{"formula": "CH2 on Cl/Ru(0001) at an Cl precoverage of 5.9 atoms/nm²", "case": "A = 1.02 nm²", "xc": "rev-vdW-DF2", "closest C(ads)–Ru(surf) contact [Å]": 2.05, "closest H(ads)–Ru(surf) contact [Å]": 1.79, "r_max(C–H), adsorbate-internal bonds [Å]": 1.23}